First-principles data

We ran r2SCAN meta-GGA on CrVSiO$_{5}$ (C2/c) and found that its volume is 11 Å³ per atom.